Computed values

MgGeO3 (110)/tetragonal ZrO2 (001) junction | r²SCAN+rVV10 | work per unit area to separate the interface into two free surfaces 1.46 J m⁻² | shortest nearest-neighbor distance across the interface 1.89 Å | interfacial dipole -0.00896 eV
NdGa2 (10-11)/Mg (10-10) junction, fit 3 | r²SCAN+rVV10 | work per unit area to separate the interface into two free surfaces 1.53 J m⁻² | shortest nearest-neighbor distance across the interface 2.62 Å | work function of NdGa2 minus that of Mg 0.277 eV